First-principles data

Within HSE, intermetallic V<sub>9</sub>Ir (space group C2/m) is found to have a computed band gap of 0.0 eV.
The (001) surface plane of intermetallic InAu<sub>2</sub>SnBi (space group C2/m) (8.1 Å film) was studied in GGA-PBEsol, where its work function equals 4.0 eV.